First-principles data

| formula | system | method | remark | qB(reacting Ru, TS) from Bader charge analysis [e] | qB(reacting N, TS) from Bader charge analysis [e] | qB(reacting Hf, TS) from Bader charge analysis [e] | qB(reacting O, TS) from Bader charge analysis [e] |
|---|---|---|---|---|---|---|---|
| bare Ru(0001) | reaction [C5H14NSi]* + Hf(OiPr)4 → OiPr* + [C5H14NSi]Hf(OiPr)3* (Hf(OiPr)4 = tetraisopropoxohafnium) at a full inhibitor layer of (dimethylamino)trimethylsilane (bound by SiMe3(NMe2) → SiC5H14N* + ½ H2; 1.9 per nm²), 1.57 nm² cell | r²SCAN+rVV10 | an unconfirmed saddle | 0.16 | -1.48 | 2.59 | -1.18 |